Simulation summary

Formula	Space group	System	Functional	Remark	Result
WMo3SSe7	P3m1	at 1.5 GPa	GFN1-xTB (tight binding)	doubtful: it relaxed to a cell whose proportions differ from the given one's by over 8%	lowest zone-centre optic mode frequency (negative when imaginary) 15.46 cm-1
CaMgSi2P4	No. 82	-	LDA	doubtful: it includes the strain energy of another functional's geometry	ΔE_f -0.5 eV per atom